Simulation summary

MgBeH$_{4}$ in Cmcm by r2SCAN -> first-step weight loss due to H$_{2}$ release 5.40 %